Calculated properties

* manganese dioxide (P42nm): rSCAN (remark: doubtful) mean electron mass 1.24 m_e
* W4Se7Te (P3m1), -3% biaxial strain in the (0001) plane: GFN1-xTB (tight binding) mean electron mass 0.43 m_e
* InSc4YN6 (C2/m), +2.4% biaxial strain in the (001) plane, other dimensions held: r²SCAN (remark: doubtful) mean electron mass 0.42 m_e
* rock-salt magnesium oxide: PBEsol+D3(BJ) mean electron mass 0.35 m_e
* Zr2PbBaO6 (P4/mmm), +0.5% biaxial strain in the (001) plane: GGA-PBE (remark: doubtful) mean electron mass 0.94 m_e
* SnZrSr2O6 (I4/m), at 6 GPa: r²SCAN mean electron mass 0.56 m_e
* SnSi5C6 (P3m1): GFN1-xTB (tight binding) mean electron mass 0.84 m_e
* titanium orthosilicate (P2), +3.6% biaxial strain in the (001) plane: GGA-PBE (remark: doubtful) mean electron mass 7.52 m_e
* PbSi2C3 (Imm2): GGA-PBEsol mean electron mass 0.26 m_e
* NH4CdCl3-type rubidium lead iodide: GGA-PBE mean electron mass 0.49 m_e
* Zn4SSe2Te (Amm2): PBE+D3(BJ) mean electron mass 0.12 m_e
* Sn2TiS6 (P-3m1), -2.4% biaxial strain in the (0001) plane: PBE+D3(BJ) mean electron mass 0.78 m_e